H diffusion in bulk Al / RPBE (remark: the same calculation in r2SCAN missed its lab check) / energy barrier for interstitial H migration: 0.18 eV